{"compound": "VHf3C2As2", "space_group": "No. 156", "system": "neutral v_Hf (site 1 of 3), periodic cell with 32 atoms", "method": "DFT-PBEsol", "average DOS within approximately ±0.4 eV of the Fermi level [states/eV per atom]": 0.472}
{"compound": "Al9NbTa2", "space_group": "No. 139", "method": "DFT-HSE06", "average DOS within approximately ±0.4 eV of the Fermi level [states/eV per atom]": 0.123}